First-principles data

Q: What does PBEsol give for BiTeS [C2/m] ([010] axis strained uniaxially by +2.4%)?
A: The theoretical electronic band gap is 0.00 eV.

Q: What does optB88-vdW give for Cd3ZnS3Te [P3m1] (remark: without LO-TO splitting)?
A: The top zone-centre optical mode is 309 cm^-1.